Simulation summary

## W2Au (space group C2/m)
r2SCAN+rVV10 results
E_form: 0.38 eV atom⁻¹

## PdNiCa₂O₆ (space group R-3), R-3 order with 0% unlike pairs
DFT (PBEsol) results
E_form: -1.61 eV atom⁻¹

## cubic bismuth dioxide
r2SCAN meta-GGA results
E_form: -0.95 eV atom⁻¹

## C₂H₃CuClN (space group P2₁/m)
rev-vdW-DF2 results
E_form: -0.10 eV atom⁻¹

## Al₃Te₂Se₂ (space group C2/m)
r2SCAN meta-GGA results
E_form: -0.56 eV atom⁻¹

## Rh₂SrSiGe (space group I4mm)
TM results
E_form: -0.87 eV atom⁻¹

## TaHf₄N₄ (space group I4/m)
r2SCAN+SOC results
E_form: -1.63 eV atom⁻¹

## ordered Hf₀.₅Ti₁.₅N (space group Imma)
DFT (PBEsol) results
E_form: -1.44 eV atom⁻¹

## TiTa2SiC4 (space group R3m)
SevenNet-l3i5 (machine-learned potential) results
E_form: -0.35 eV atom⁻¹

## FeMnK₂F₇ (space group Imma)
PBE+U results
E_form: -2.96 eV atom⁻¹

## ordered Zn₀.₇₅Cd₀.₂₅GeAs₁.₅Sb₀.₅ (space group P1)
r2SCAN meta-GGA results
E_form: -0.14 eV atom⁻¹

## Pb₂SnFeO₆ (space group R-3), R-3 order with 100% unlike pairs
r2SCAN meta-GGA results
remark: doubtful: it includes the strain energy of another functional's geometry
E_form: -1.44 eV atom⁻¹

## Al₂BN₂As (space group P3m1)
MACE-MPA-0 (machine-learned potential) results
E_form: -0.63 eV atom⁻¹

## V₂HfC₂ (space group Immm)
WC results
E_form: -0.74 eV atom⁻¹

## SnSTe (space group P3m1)
RPA@r2SCAN results
E_form: -0.27 eV atom⁻¹

## FrLiHgSe2 (space group I-4m2)
r2SCAN meta-GGA results
E_form: -1.03 eV atom⁻¹